Computed values

polar orthorhombic (Pca21) Hf0.5Zr0.5O2 with Al on 6.25% of the cation sites and compensating vacancies on 1.56% of the O sites, (001) film, εxx = εyy = 0%, single SQS cell (Hf15Zr15Al2O63) by r2SCAN+rVV10 → mean Born dynamical charge of Al 3.36 e, mean Born dynamical charge of Hf 5.20 e, mean Born dynamical charge of Zr 5.28 e, mean Born dynamical charge of O -2.60 e
wz-AlN with a cation-site Sc concentration of 41.7%, (0001) film, εxx = εyy = -2%, single SQS cell (Al28Sc20N48) by r2SCAN+rVV10 → mean Z*⊥(Al), perpendicular to c 2.65 e, average Born effective charge of Al along the c axis 2.77 e, mean Z*⊥(Sc), perpendicular to c 3.03 e, average Born effective charge of Sc along the c axis 3.16 e, mean Z*⊥(N), perpendicular to c -2.81 e, average Born effective charge of N along the c axis -2.93 e
Hf0.5Zr0.5O2 with the monoclinic P21/c structure, Al acceptors on 6.25% of the cation sublattice, O-site vacancies (1.56%) providing charge compensation, zero stress, one Hf15Zr15Al2O63 special quasirandom structure (SQS) by r2SCAN+rVV10 → mean Born dynamical charge of Al 3.33 e, mean Born dynamical charge of Hf 5.11 e, mean Born dynamical charge of Zr 5.21 e, mean Born dynamical charge of O -2.56 e
wz-Al0.75Sc0.25N with a cation-site Lu concentration of 8.33%, zero stress, one Al32Sc12Lu4N48 special quasirandom structure (SQS) by r2SCAN+rVV10 → mean Z*⊥(Al), perpendicular to c 2.63 e, average Born effective charge of Al along the c axis 2.75 e, mean Z*⊥(Lu), perpendicular to c 2.85 e, average Born effective charge of Lu along the c axis 3.11 e, mean Z*⊥(Sc), perpendicular to c 3.01 e, average Born effective charge of Sc along the c axis 3.29 e
wurtzite Al0.67Sc0.33N with B on 16.7% of the cation sites, stress-free, one quasi-random Al24Sc16B8N48 cell by r2SCAN+rVV10 → mean Z*⊥(Al), perpendicular to c 2.64 e, average Born effective charge of Al along the c axis 2.80 e, mean Z*⊥(Sc), perpendicular to c 3.17 e, average Born effective charge of Sc along the c axis 3.40 e, mean Z*⊥(B), perpendicular to c 2.49 e, average Born effective charge of B along the c axis 2.20 e
wurtzite AlN with Mg on 6.25% of the cation sites and Mo on 2.08% of the cation sites, stress-free, one quasi-random Al44Mg3MoN48 cell by r2SCAN+rVV10 → mean Z*⊥(Al), perpendicular to c 2.56 e, average Born effective charge of Al along the c axis 2.71 e, mean Z*⊥(Mg), perpendicular to c 1.78 e, average Born effective charge of Mg along the c axis 2.05 e, mean Z*⊥(Mo), perpendicular to c 3.34 e, average Born effective charge of Mo along the c axis 4.48 e
wurtzite AlN with Mg on 8.33% of the cation sites and Sn on 8.33% of the cation sites, stress-free, one quasi-random Al40Mg4Sn4N48 cell by r2SCAN+rVV10 → mean Z*⊥(Al), perpendicular to c 2.54 e, average Born effective charge of Al along the c axis 2.69 e, mean Z*⊥(Mg), perpendicular to c 1.82 e, average Born effective charge of Mg along the c axis 1.99 e, mean Z*⊥(Sn), perpendicular to c 3.18 e, average Born effective charge of Sn along the c axis 3.46 e
wurtzite AlN with Y on 8.33% of the cation sites, (0001) film at -2% biaxial strain, one quasi-random Al44Y4N48 cell by r2SCAN+rVV10 → mean Z*⊥(Al), perpendicular to c 2.55 e, average Born effective charge of Al along the c axis 2.68 e, mean Z*⊥(Y), perpendicular to c 3.25 e, average Born effective charge of Y along the c axis 3.32 e, mean Z*⊥(N), perpendicular to c -2.61 e, average Born effective charge of N along the c axis -2.74 e